First-principles data

Q: What does r²SCAN give for BaCu2Al (No. 166) (uniaxial [0001] strain of +2.25%, laterally clamped)?
A: The average nearest-neighbour interatomic distance is 2.684 angstrom, the minimum first-shell distance around Al is 2.501 angstrom and the longest Al–neighbour distance in the first coordination sphere is 2.502 angstrom.

Q: What does r²SCAN give for Zn2SiO4 (No. 121) (uniaxial [001] strain of +1%, laterally clamped)?
A: The average nearest-neighbour interatomic distance is 1.734 angstrom, the minimum first-shell distance around Zn is 1.979 angstrom and the longest Zn–neighbour distance in the first coordination sphere is 1.979 angstrom.

Q: What does r²SCAN give for Sc3AlO (No. 47) (cell parameters taken from Sc3InO)?
A: The average nearest-neighbour interatomic distance is 2.397 angstrom and the average distance from the Al site to its 12 nearest neighbors is 3.179 angstrom.

Q: What does GGA-PBEsol give for AuAs (No. 11) (cell parameters taken from AuSb)?
A: The average nearest-neighbour interatomic distance is 2.572 angstrom and the average distance from the As site to its 6 nearest neighbors is 2.927 angstrom.